We ran r2SCAN on Pd6Cu2Au [Fmmm] and found that its density of states at the Fermi level with spin-orbit coupling is 0.92 per eV per atom.

We ran r2SCAN on Ba₂Au₄Ga₃Sn intermetallic [P4̄m2] and found that its density of states at the Fermi level with spin-orbit coupling is 0.57 per eV per atom.

We ran r2SCAN on Pd₅PtZn₄ intermetallic [P4/mmm] and found that its density of states at the Fermi level with spin-orbit coupling is 0.33 per eV per atom.

We ran r²SCAN+rVV10 on Rb₄ThPu₃Se₈ (rubidium thorium plutonium selenide) [R3̄m] and found that its density of states at the Fermi level with spin-orbit coupling is 0.61 per eV per atom.

When LaAuZnGa₂ intermetallic [I4̄m2] is calculated with r2SCAN, the density of states at the Fermi level with spin-orbit coupling is 0.34 per eV per atom.

We ran r2SCAN on FePd₅Pt₆ intermetallic [Immm] and found that its density of states at the Fermi level with spin-orbit coupling is 1.04 per eV per atom.

We ran r2SCAN on Fe₂Pd₂Au intermetallic [C2/m] and found that its density of states at the Fermi level with spin-orbit coupling is 0.50 per eV per atom.

When LaNi₄Sn₂ intermetallic [I4/mcm] is calculated with r2SCAN, the density of states at the Fermi level with spin-orbit coupling is 0.57 per eV per atom.

When Ba₈RhPdPt₂ intermetallic [Cmmm] is calculated with r2SCAN, the density of states at the Fermi level with spin-orbit coupling is 0.44 per eV per atom.

We ran r2SCAN on Zr₄IrGa intermetallic [I422] and found that its density of states at the Fermi level with spin-orbit coupling is 0.79 per eV per atom.

When Sc₂CoSb (scandium cobalt antimonide) [P2₁/m] is calculated with r2SCAN, the density of states at the Fermi level with spin-orbit coupling is 0.05 per eV per atom.

We ran r2SCAN on SrAuGa₂Al intermetallic [Imm2] and found that its density of states at the Fermi level with spin-orbit coupling is 0.32 per eV per atom.